Calculated properties

revTPSS gives ZrMnB4 (Pbam) a magnetization M of 0.0 Bohr magnetons per atom.
r²SCAN gives Ru2Rh (Cmcm) a magnetization M of 0.0 Bohr magnetons per atom.
r2SCAN+rVV10 predicts that Y2ReC2 (Pnma) has a magnetization M of 0.0 Bohr magnetons per atom.
r2SCANh predicts that Hg2ZnTe3 (Cc) has a magnetization M of 0.0 Bohr magnetons per atom.
r²SCAN gives Ti3In (P21/m) a magnetization M of 0.0 Bohr magnetons per atom.
r²SCAN predicts that Zn8CrTa7O28 (P1) (remark: the magnetic order is undecided) has a magnetization M of 0.0 Bohr magnetons per atom.
r2SCAN+rVV10 predicts that In15BSb16 (Cm) has a magnetization M of 0.0 Bohr magnetons per atom.
r2SCAN+rVV10 gives C6H8N4S (C2/c) a magnetization M of 0.0 Bohr magnetons per atom.
r2SCANh predicts that SrCu2SiSe4 (I222) has a magnetization M of 0.0 Bohr magnetons per atom.
PBE0 predicts that clinohedrite (CaZnSiO4·H2O) has a magnetization M of 0.0 Bohr magnetons per atom.
r2SCAN+rVV10 gives tin(II) metaphosphate (Pbca) a magnetization M of 0.0 Bohr magnetons per atom.
rev-vdW-DF2 predicts that InAsS3 (Cmc21) has a magnetization M of 0.0 Bohr magnetons per atom.
r2SCAN+rVV10 predicts that Sr5GeSb2 (Pnma) has a magnetization M of 0.0 Bohr magnetons per atom.
r2SCAN+U predicts that Ba16ZnSc7Mo8O48 (Fmmm) (remark: the magnetic order is undecided) has a magnetization M of 0.0 Bohr magnetons per atom.
r2SCAN+rVV10 gives Mg2Ge3O8 (C2/m) a magnetization M of 0.0 Bohr magnetons per atom.
r²SCAN gives LuRuO4 (P21/c) a magnetization M of 0.0 Bohr magnetons per atom.
HSE predicts that AlRuO4 (P21/c) has a magnetization M of 0.0 Bohr magnetons per atom.
r2SCAN+U predicts that GdCrTeO6 (P-31c) has a magnetization M of 0.0 Bohr magnetons per atom.
r2SCAN+rVV10 predicts that Rb4AuI3 (Cmmm) has a magnetization M of 0.0 Bohr magnetons per atom.
r²SCAN predicts that CaCd2Zn (Cmcm) has a magnetization M of 0.0 Bohr magnetons per atom.
r2SCAN+rVV10 predicts that 2Ha-tantalum diselenide has a magnetization M of 0.0 Bohr magnetons per atom.
r2SCAN0 gives Ba24TiSi7O40 (I-4m2) a magnetization M of 0.0 Bohr magnetons per atom.
r2SCAN+U gives CaBiMg28Cr2O32 (C2/m) (remark: the magnetic order is undecided) a magnetization M of 0.1 Bohr magnetons per atom.
r2SCAN+rVV10 predicts that CaPd4Al8 (I4/mmm) has a magnetization M of 0.0 Bohr magnetons per atom.